compound & symmetry & method & Voigt–Reuss–Hill shear modulus [GPa] & E$_{Hill}$ [GPa] \\
\hline
NiCo$_3$C$_2$ & Pm & SevenNet-0 (machine-learned potential) & 57.00 & 159.8 \\